{"formula": "an O vacancy with added 2 F near the interface of La-doped HfO2/SiO2 on Si(001)", "case": "0.2 Å into the amorphous HfO2 from interface 2, the first interface of SiO2 with HfO2", "xc": "r²SCAN", "remark": "one site in one model; shallow levels aren't counted", "stable charge across the gap of Si [e]": 0.00}